First-principles data

compound  symmetry  system  functional  distance from the Nb atom to its nearest neighbour, S (charge +2) [Å]  displacement of the Nb atom from the lattice site (charge +2) [Å]  distance from the Nb atom to its nearest neighbour, S (charge +1) [Å]  displacement of the Nb atom from the lattice site (charge +1) [Å]  distance from the Nb atom to its nearest neighbour, S (charge 0) [Å]  displacement of the Nb atom from the lattice site (charge 0) [Å]
ordered ZnSe$_{0.25}$S$_{0.75}$  #215  Nb substitutional on Zn (Nb$_{Zn}$), an ordered alloy  r2SCAN  2.37  0.05  2.45  0.04  2.43  0.34